DFT results

We ran HSE06-D3(BJ)//r2SCAN+rVV10 on the reaction OH* + AcOH → OAc* + H2O (AcOH = acetic acid) on a-Al2O3 with a surface OH coverage of 7.2 per nm² (cell footprint 1.11 nm²) (remark: r2SCAN+rVV10 missed its lab check on barriers; includes a surface proton's move; one patch of a glass that a learned potential made; the slab has a lower form) and found that its energy barrier with respect to the adsorbed state is 0.55 eV.
When a C atom (in C2H6N; bonded to 3 H and N; one of 2 alike) of the adsorbed product of the step SiMe3* → SiMe2* + Me* (earlier: SiMe3(NMe2) dissociates at its bond to NMe2) on bare (111)-oriented iridium surface (adsorbed at an areal density of 0.98/nm²) is calculated with RPBE ΔSCF on r2SCAN+rVV10 geometries (remark: not checked against measurements; the product may have lower forms), the C 1s BE shift from C attached to 3 H and one N in TMSDMA vapor, after addition of the adsorbate-free substrate's work function is -0.80 eV.
We ran r2SCAN meta-GGA on a Zn atom (bonded to 4 O at 1.90 to 2.16 Å) (the lower in coupling of 2 such) in InGaZnO4 (amorphous, low density, 4.75 g/cm³) (undefected host, quenched structure no. 1) (remark: such values missed their lab check; a learned potential made the glass) and found that its zinc-67 quadrupolar coupling C_Q is 26.5 MHz and its asymmetry parameter of the nuclear quadrupole interaction is 0.62.
We ran HSE06 on r2SCAN+rVV10 geometries on wurtzite GaN with Ca on 33.3% of the cation sites and Ta on 16.7% of the cation sites (stress-free, one quasi-random Ga24Ca16Ta8N48 cell, uniform polarization reversal through the layered hexagonal structure) (remark: not checked against measurements) and found that its ferroelectric switching barrier is 121.8 meV per formula unit.
When an In atom (with a share of the trapped electrons; neighbours O at 2.16, 2.18, 2.20, 2.22 and 2.33 Å; nearest metal Zn at 3.13 Å; 1.8 Å from the defect) at an O vacancy (charge 0; the missing O was bonded to 2 In and 1 Ga; nearest metals In at 1.7 Å, In at 1.8 Å, Ga at 2.4 Å, In at 3.0 Å and Ga at 3.4 Å) in In-Ga-Zn oxide (amorphous, 3:2:1 metal atomic ratio) is calculated with r2SCAN ΔSCF (remark: not checked against measurements; a learned potential made the glass), the E_B(In 3d) − ⟨E_B(In 3d, defect-free film)⟩ is -0.32 eV.
When (2,4-dimethylpentadienyl)(ethylcyclopentadienyl)ruthenium adsorbed on a-SiO2 with a surface OH coverage of 4.1 per nm² (in-plane cell area 1.45 nm², pressure of the gas 10 Pa) is calculated with transition-state theory on ωB97M-V//r2SCAN+rVV10 (remark: not checked against measurements; one patch of a glass that a learned potential made; the slab has a lower form), the lg θ_eq for molecular adsorption at 250 °C, with no reactions considered is -2.6.
We ran PBEsol on HSE06 geometries on a F atom occupying a C lattice site complexed with a C vacancy in 4H-SiC (P63mc, hexagonal) (4H polytype, charge +2, spin 1/2, on the quasi-cubic site of C and the quasi-cubic site of C, about C1 symmetry, nucleus: Si with 4 C at 1.88 to 1.89 Å, 6.26 Å from the atom with the most spin) and found that its site spin magnetisation (Voronoi-cell integration) is 0.014 electrons.
When a substitutional Au impurity complexed with an O interstitial in diamond cubic Si (Fd-3m, cubic) (charge 0, spin 1/2, about Cs symmetry, nucleus: Si with 4 Si at 2.36 Å, 3.83 Å from the atom with the most spin, mean of 2 alike) is calculated with HSE06 hybrid DFT (remark: the isotropic part lacks core polarization), the ²⁹Si principal hyperfine coupling constant (smallest in magnitude) is -18.3 MHz, the ²⁹Si hyperfine parameter A_2 (principal values ordered by magnitude) is -19.0 MHz and the ²⁹Si principal hyperfine coupling constant of largest magnitude is -32.1 MHz.
We ran a collision-limit estimate on ωB97M(2)//PBE0-D3(BJ) on the gas-phase reaction ZnHCl → ZnCl + H (remark: not checked against measurements) and found that its log10 of the upper limit to the high-pressure-limit rate constant (s⁻¹) at 200 °C is -20.5, its log10 of the upper limit to the high-pressure-limit rate constant (s⁻¹) at 300 °C is -14.0 and its log10 of the upper limit to the high-pressure-limit rate constant (s⁻¹) at 400 °C is -9.5.
When a P atom occupying a Si lattice site in β-Si3N4 (P63/m, hexagonal) (charge state +1, free-carrier scattering neglected, defect concentration 1 × 10²⁰ cm⁻³) is calculated with r2SCAN + T-matrix and Boltzmann transport (remark: this method missed its lab check on dopants that give free carriers; this method makes the pure crystal's conductivity far too high), the mean phonon-defect scattering rate at 2 THz (mass perturbation only) is 0.0014 ns⁻¹, the mean phonon-defect scattering rate at 3 THz (mass perturbation only) is 0.0095 ns⁻¹, the mean phonon-defect scattering rate at 4 THz (mass perturbation only) is 0.024 ns⁻¹, the mean phonon-defect scattering rate at 6 THz (mass perturbation only) is 0.18 ns⁻¹, the mean phonon-defect scattering rate at 8 THz (mass perturbation only) is 0.63 ns⁻¹ and the mean phonon-defect scattering rate at 12 THz (mass perturbation only) is 0.78 ns⁻¹.
We ran harmonic transition-state theory on rev-vdW-DF2 on the reaction MoO(acac)2* → Mo(acac)2* + O* on Mo(321) (acac: acetylacetonate) (remark: this method missed its lab check on barriers) and found that its log10 k_f(200 °C) in s⁻¹ is 8.2, its log10 k_f(300 °C) in s⁻¹ is 9.1, its log10 k_f(400 °C) in s⁻¹ is 9.7 and its log10 of the reverse rate coefficient in s⁻¹ per surface site at 300 °C, for unit coverages of the reacting species is 7.2.
When H-decorated O vacancy near the interface of amorphous SiO2 on amorphous InGaZnO4 (interface model 2) (6.6 angstroms inside the InGaZnO4 (amorphous) from interface 1) is calculated with HSE06 hybrid DFT (remark: one site in one model; one charge is only metastable; the passivant doesn't stay bonded at the defect; includes a wider rearrangement of the stack; its depth differs with its charge; this method missed its lab check), the ε(+3/+2) − E_VBM, a-InGaZnO4 is 3.95 eV.